DFT results

PBEsol+DMFT run on HfFe2Ge (hafnium iron germanide) (Fm-3m) finished: largest lasting moment of a d shell in the paramagnet = 0.072 μB, largest instantaneous moment of a d shell = 1.608 μB
PBEsol+DMFT run on Cu2CrS4 (I-42m) finished: largest lasting moment of a d shell in the paramagnet = 0.003 μB, largest instantaneous moment of a d shell = 1.848 μB
PBEsol+DMFT run on TaNbC2 (tantalum niobium carbide) (P-6m2), manganese-for-niobium substitution (Mn_Nb), 1 out of 8 finished: largest lasting moment of a d shell in the paramagnet = 3.088 μB, largest instantaneous moment of a d shell = 3.362 μB
PBEsol+DMFT run on Mn2Co4Ga2C (manganese cobalt gallium carbide), (101) slab, ca. 8 Å thick, in the ordered crystal's own setting, outermost Co sites occupied by Rh finished: largest lasting moment of a d shell in the paramagnet = 3.495 μB, largest instantaneous moment of a d shell = 3.669 μB
PBEsol+DMFT run on MnZnGa2 (P4/mmm), Hg substituting for Zn, 1 in 8 finished: largest lasting moment of a d shell in the paramagnet = 3.001 μB, largest instantaneous moment of a d shell = 3.256 μB
PBEsol+DMFT run on LaNiSb2 (lanthanum nickel antimonide) (P4/nmm), neutral interstitial antimony (Sb_i), periodic cell with 32 atoms finished: largest lasting moment of a d shell in the paramagnet = 0.063 μB, largest instantaneous moment of a d shell = 0.953 μB
PBEsol+DMFT run on Ti2InN (titanium indium nitride) (R3m) finished: largest lasting moment of a d shell in the paramagnet = 0.115 μB, largest instantaneous moment of a d shell = 1.565 μB
PBEsol+DMFT run on V2ReMoS8 (vanadium rhenium molybdenum sulfide) (Pmm2), neutral interstitial molybdenum (Mo_i), periodic cell with 24 atoms finished: largest lasting moment of a d shell in the paramagnet = 2.416 μB, largest instantaneous moment of a d shell = 2.774 μB
PBEsol+DMFT run on MgMn2Te4 (magnesium manganese telluride) (I41/amd), neutral manganese-site vacancy (V_Mn), periodic cell with 28 atoms finished: largest lasting moment of a d shell in the paramagnet = 4.050 μB, largest instantaneous moment of a d shell = 4.142 μB
PBEsol+DMFT run on CrN (chromium nitride) (I4/mmm) finished: largest lasting moment of a d shell in the paramagnet = 2.738 μB, largest instantaneous moment of a d shell = 2.970 μB
PBEsol+DMFT run on PdNiCu intermetallic (I4mm), neutral copper-site vacancy (V_Cu), periodic cell with 27 atoms finished: largest lasting moment of a d shell in the paramagnet = 0.722 μB, largest instantaneous moment of a d shell = 1.049 μB
PBEsol+DMFT run on Cu3Au-type PtCu3, chromium-for-platinum substitution (Cr_Pt), 1 out of 8 finished: largest lasting moment of a d shell in the paramagnet = 4.238 μB, largest instantaneous moment of a d shell = 4.332 μB
PBEsol+DMFT run on SrSc2TiO6 (strontium scandium titanium oxide) (Pmn21) finished: largest lasting moment of a d shell in the paramagnet = 0.000 μB, largest instantaneous moment of a d shell = 1.164 μB
PBEsol+DMFT run on TiFeCo4 intermetallic (F-43m) finished: largest lasting moment of a d shell in the paramagnet = 2.485 μB, largest instantaneous moment of a d shell = 2.722 μB
PBEsol+DMFT run on CoCu6 intermetallic (R-3m), (0001) surface, film thickness 14.4 Å finished: largest lasting moment of a d shell in the paramagnet = 0.885 μB, largest instantaneous moment of a d shell = 1.594 μB, mass enhancement of the quasiparticles = 2.289
PBEsol+DMFT run on D03 Fe3Ge, cobalt-for-germanium substitution (Co_Ge), 1 out of 8 finished: largest lasting moment of a d shell in the paramagnet = 2.385 μB, largest instantaneous moment of a d shell = 2.630 μB
PBEsol+DMFT run on TiAuZnGa (Pmmm), Mg substituting for Zn, 1 in 8 finished: largest lasting moment of a d shell in the paramagnet = 0.281 μB, largest instantaneous moment of a d shell = 1.710 μB
PBEsol+DMFT run on LiMnBO3 (P-6), lead-for-lithium substitution (Pb_Li), 1 out of 6 (remark: not the ground state) finished: largest lasting moment of a d shell in the paramagnet = 4.841 μB, largest instantaneous moment of a d shell = 4.857 μB
PBEsol+DMFT run on Ni7Al intermetallic (I4/mmm), (100) surface, film thickness 3.5 Å finished: largest lasting moment of a d shell in the paramagnet = 0.565 μB, largest instantaneous moment of a d shell = 1.032 μB, mass enhancement of the quasiparticles = 3.193
PBEsol+DMFT run on Pd2AuSi4 (palladium gold silicide) (R-3m), neutral palladium-site vacancy (V_Pd), periodic cell with 28 atoms finished: largest lasting moment of a d shell in the paramagnet = 0.026 μB, largest instantaneous moment of a d shell = 0.788 μB
PBEsol+DMFT run on BaCuCrTeS2 (P21/m) finished: largest lasting moment of a d shell in the paramagnet = 3.308 μB, largest instantaneous moment of a d shell = 3.504 μB
PBEsol+DMFT run on kesterite Cu2ZnGeS4 (I-4), Mo substituting for Zn, 1 in 4 finished: largest lasting moment of a d shell in the paramagnet = 0.130 μB, largest instantaneous moment of a d shell = 1.503 μB
PBEsol+DMFT run on ZrNi2Sn (Fm-3m) finished: largest lasting moment of a d shell in the paramagnet = 0.062 μB, largest instantaneous moment of a d shell = 0.973 μB, mass enhancement of the quasiparticles = 1.233
PBEsol+DMFT run on Fe2CoCuN (iron cobalt copper nitride) (P4/mmm) finished: largest lasting moment of a d shell in the paramagnet = 1.621 μB, largest instantaneous moment of a d shell = 2.252 μB
PBEsol+DMFT run on FeSi2 (iron silicide) (Cmce), cadmium-for-silicon substitution (Cd_Si) (site 2 of 2), 6.25% Cd doping finished: largest lasting moment of a d shell in the paramagnet = 1.203 μB, largest instantaneous moment of a d shell = 1.961 μB
PBEsol+DMFT run on La2Co2GeSi (P4mm) finished: largest lasting moment of a d shell in the paramagnet = 0.339 μB, largest instantaneous moment of a d shell = 1.434 μB
PBEsol+DMFT run on Ta5MoMn2Ga4C4 (P3m1), middle pair finished: largest lasting moment of a d shell in the paramagnet = 0.900 μB, largest instantaneous moment of a d shell = 2.082 μB
PBEsol+DMFT run on AlVO4 (P2/c), neutral O vacancy (next to 2 Al and 1 V), 24-atom cell finished: largest lasting moment of a d shell in the paramagnet = 0.964 μB, largest instantaneous moment of a d shell = 1.575 μB
PBEsol+DMFT run on low-pressure Mg3BN3, titanium-for-magnesium substitution (Ti_Mg) (3-fold site), 1 out of 24 finished: largest lasting moment of a d shell in the paramagnet = 1.840 μB, largest instantaneous moment of a d shell = 2.119 μB
PBEsol+DMFT run on PdCuAsO (P4/nmm), (100) surface, film thickness 7.8 Å (remark: doubtful: the cells may differ in a second way, such as a distortion that only some of them made, so their differences needn't come from the stated change) finished: largest lasting moment of a d shell in the paramagnet = 0.463 μB, mass enhancement of the quasiparticles = 2.124
PBEsol+DMFT run on Mn4AgAu3Cu4Al4 (P-43m) finished: largest lasting moment of a d shell in the paramagnet = 3.489 μB, largest instantaneous moment of a d shell = 3.628 μB
PBEsol+DMFT run on Pt2NiZn intermetallic (I4/mmm), iridium-for-platinum substitution (Ir_Pt), 1 out of 16 finished: largest lasting moment of a d shell in the paramagnet = 0.481 μB, largest instantaneous moment of a d shell = 1.047 μB